HgNa₂SiSe₄ in I4̄2m
functional: r²SCAN+SOC
mean atomic volume: 24 Å³ per atom

PbAsO₂I in Cmcm
functional: DFT (PBEsol)
mean atomic volume: 20 Å³ per atom

CuPdHf in P4/nmm
functional: TPSS
mean atomic volume: 16 Å³ per atom

GaTi₂N in R3̄m, at a pressure of 20 GPa
functional: TM
mean atomic volume: 12 Å³ per atom

Ca₃SeTe₂ in Immm
functional: r²SCAN+rVV10+SOC
mean atomic volume: 30 Å³ per atom

Sn₆O in P3̄1m
functional: hybrid DFT (HSE06)
mean atomic volume: 24 Å³ per atom

Hf2MnRh in P4/mmm
functional: SevenNet-l3i5 (machine-learned potential)
mean atomic volume: 17 Å³ per atom

Al₂GaP₃ in Immm
functional: hybrid DFT (HSE06)
mean atomic volume: 16 Å³ per atom

PbSn₅As₆ in Cm
functional: BEEF-vdW
mean atomic volume: 30 Å³ per atom

MnZr₂B₄ in Immm
functional: DFT (r2SCAN)
mean atomic volume: 11 Å³ per atom

Li₅KF₆ in C2/m
functional: PET-MAD-S 1.6 (machine-learned potential)
mean atomic volume: 10 Å³ per atom

Y3Zr in Pm-3m
functional: DFT-LDA
mean atomic volume: 27 Å³ per atom